Simulation summary

Ru2Mo (P6_3/mmc) by DFT-HSE06 -> electronic DOS in a window of about ±0.2 eV centered on the Fermi energy 0.738 states/eV per atom
ordered Mg0.6Zn0.4Te (I-4m2), +0.75% [001] uniaxial strain by r2SCAN+D3(BJ) -> direction-averaged optical dielectric constant 5.973, orientationally averaged refractive index in the long-wavelength limit 2.444, refractive index difference ne − no -0.031